## a single Zr adatom at an A step (with a square microfacet) of Ti(0001)
r2SCAN+rVV10 results
remark: this method missed its lab check on metal adatoms
adsorption energy at the step's foot, from the free atom (negative if bound): -5.807 eV